Computed values

Task: estimate the HSE06 result for Zr2Si (dizirconium silicide) (P4/nmm).
Answer: D(E) averaged from about 0.2 eV below to about 0.2 eV above E_F 0.513 states/eV per atom

Task: estimate the r2SCAN result for ScHfTi5Nb (Amm2).
Answer: D(E) averaged from about 0.2 eV below to about 0.2 eV above E_F 0.987 states/eV per atom

Q: What does SCAN+rVV10 give for Y2Ag (P-62m) (at 1 GPa)?
A: The D(E) averaged from about 0.2 eV below to about 0.2 eV above E_F is 0.651 states/eV per atom.

Q: What does r2SCAN give for VPt3 (Pm-3m) (+3% biaxial strain in the (001) plane)?
A: The D(E) averaged from about 0.2 eV below to about 0.2 eV above E_F is 0.930 states/eV per atom, the spin polarization ratio near the Fermi energy is 54.98 %, the highest spin moment of any atom is 1.665 μ_B, the total energy per atom referenced to zero strain is 24.33 meV per atom and the average in-plane stress (tensile positive) is 8.298 GPa.
Experimentally, unstrained VPt3 (phase not stated) has an ordered moment of 1 μB (for V, 1.7 K, atomically ordered).

Q: What does PBEsol give for PtRhNiAl3 (P4mm)?
A: The D(E) averaged from about 0.2 eV below to about 0.2 eV above E_F is 0.360 states/eV per atom, the isotropic shear modulus μ (Hill approximation) is 63.96 GPa, the isotropic Young's modulus in the Voigt–Reuss–Hill (VRH) scheme is 172.9 GPa, the elastic stiffness c11 is 248.5 GPa, the elastic stiffness c12 is 154.2 GPa and the elastic stiffness c13 is 181.3 GPa.

Q: What does HSE06 give for Ca2MgAuN (P4/mmm)?
A: The D(E) averaged from about 0.2 eV below to about 0.2 eV above E_F is 0.403 states/eV per atom, the isotropic shear modulus μ (Hill approximation) is 32.34 GPa, the isotropic Young's modulus in the Voigt–Reuss–Hill (VRH) scheme is 83.01 GPa, the elastic stiffness c11 is 117.0 GPa, the elastic stiffness c12 is 25.03 GPa and the elastic stiffness c13 is 41.24 GPa.

Q: What does optB88-vdW give for Hf6CSb (R-3)?
A: The D(E) averaged from about 0.2 eV below to about 0.2 eV above E_F is 0.486 states/eV per atom.

Q: What does r²SCAN+rVV10 give for CoPdAs (F-43m)?
A: The D(E) averaged from about 0.2 eV below to about 0.2 eV above E_F is 0.797 states/eV per atom and the mean magnitude of the group velocity on the Fermi surface is 3.099 10⁵ m/s.

Q: What does r2SCAN give for BaIrGa2 (Cmmm)?
A: The D(E) averaged from about 0.2 eV below to about 0.2 eV above E_F is 0.615 states/eV per atom and the ΔE relative to Cmcm is 111.9 meV per atom.

Q: What does r2SCAN give for La2Cu2AlGa5 (Amm2) (-1.2% uniaxial strain along [001])?
A: The D(E) averaged from about 0.2 eV below to about 0.2 eV above E_F is 0.349 states/eV per atom, the total energy per atom referenced to zero strain is 0.875 meV per atom and the axial stress under uniaxial loading (tensile positive) is -1.160 GPa.

Q: What does LDA give for Ta4N5 (I4/m) (-2% biaxial strain in the (100) plane)?
A: The D(E) averaged from about 0.2 eV below to about 0.2 eV above E_F is 0.179 states/eV per atom.

Task: estimate the r²SCAN+SOC result for LiZr4In (Cmmm).
Answer: D(E) averaged from about 0.2 eV below to about 0.2 eV above E_F 0.886 states/eV per atom

Task: estimate the BEEF-vdW result for RbKSc2P2O (I4mm).
Answer: D(E) averaged from about 0.2 eV below to about 0.2 eV above E_F 0.159 states/eV per atom

Q: What does vdW-DF3-opt1 give for Zr2CoNi (Amm2) (-3% uniaxial strain along [001])?
A: The D(E) averaged from about 0.2 eV below to about 0.2 eV above E_F is 0.835 states/eV per atom and the mean magnitude of the group velocity on the Fermi surface is 3.118 10⁵ m/s.

Task: estimate the SCAN result for CuAu-type NbIr (+1% uniaxial strain along [001]).
Answer: D(E) averaged from about 0.2 eV below to about 0.2 eV above E_F 0.776 states/eV per atom and mean magnitude of the group velocity on the Fermi surface 6.431 10⁵ m/s

Task: estimate the r2SCAN result for Hf2Nb2B3 (C2/m) (+2% biaxial strain in the (001) plane).
Answer: D(E) averaged from about 0.2 eV below to about 0.2 eV above E_F 0.402 states/eV per atom and average in-plane stress (tensile positive) 6.126 GPa

Q: What does HSE06 give for SnGe5Pb2 (Pmm2) (-0.75% uniaxial strain along [001])?
A: The D(E) averaged from about 0.2 eV below to about 0.2 eV above E_F is 0.085 states/eV per atom.

Task: estimate the PBEsol result for Sc4ZrAg (P4/mmm) (+1.6% biaxial strain in the (001) plane).
Answer: D(E) averaged from about 0.2 eV below to about 0.2 eV above E_F 1.478 states/eV per atom, total energy per atom referenced to zero strain 2.428 meV per atom and average in-plane stress (tensile positive) 1.190 GPa

Task: estimate the r2SCAN result for KPdF6 (R-3m).
Answer: D(E) averaged from about 0.2 eV below to about 0.2 eV above E_F 1.089 states/eV per atom

Task: estimate the PBEsol result for NiPdHg2 (P4/mmm).
Answer: D(E) averaged from about 0.2 eV below to about 0.2 eV above E_F 0.381 states/eV per atom

Q: What does PBEsol give for Cr2Rh2C (R-3m)?
A: The D(E) averaged from about 0.2 eV below to about 0.2 eV above E_F is 0.875 states/eV per atom.

Q: What does PBEsol give for FeNbF6 (Fm-3m) (at 4.5 GPa)?
A: The D(E) averaged from about 0.2 eV below to about 0.2 eV above E_F is 0.547 states/eV per atom, the spin polarization ratio near the Fermi energy is -100 % and the highest spin moment of any atom is 3.495 μ_B.

Q: What does BEEF-vdW give for GeSiC (Ima2)?
A: The D(E) averaged from about 0.2 eV below to about 0.2 eV above E_F is 0.396 states/eV per atom.

Q: What does LDA give for Hf5Zn2Al (I4/mmm) (on the lattice of Ti5Zn2Al)?
A: The D(E) averaged from about 0.2 eV below to about 0.2 eV above E_F is 0.709 states/eV per atom.

Task: estimate the r2SCAN result for TiAgAl3 (P3m1).
Answer: D(E) averaged from about 0.2 eV below to about 0.2 eV above E_F 0.586 states/eV per atom

Q: What does r²SCAN-L give for LiYbGa (P-6m2)?
A: The D(E) averaged from about 0.2 eV below to about 0.2 eV above E_F is 0.650 states/eV per atom.

Q: What does r2SCAN give for Zn3Lu4Ga (P4/mmm) (on the lattice of Mg3Lu4Ga)?
A: The D(E) averaged from about 0.2 eV below to about 0.2 eV above E_F is 0.600 states/eV per atom.

Q: What does optB88-vdW give for MgCu2SiTe4 (Amm2)?
A: The D(E) averaged from about 0.2 eV below to about 0.2 eV above E_F is 0.295 states/eV per atom.

Q: What does PBEsol give for Hf2Fe3Ni4 (C2/m)?
A: The D(E) averaged from about 0.2 eV below to about 0.2 eV above E_F is 1.028 states/eV per atom, the spin polarization ratio near the Fermi energy is -14.10 % and the highest spin moment of any atom is 1.493 μ_B.

Q: What does LDA give for Pt2Ru2GeSi3 (Pm)?
A: The D(E) averaged from about 0.2 eV below to about 0.2 eV above E_F is 0.127 states/eV per atom.

Q: What does MS-PBEl give for hexagonal close-packed platinum (remark: doubtful)?
A: The D(E) averaged from about 0.2 eV below to about 0.2 eV above E_F is 1.715 states/eV per atom.

Q: What does AM05 give for HfVN2 (Pmmn) (remark: not the ground state; doubtful)?
A: The D(E) averaged from about 0.2 eV below to about 0.2 eV above E_F is 0.617 states/eV per atom.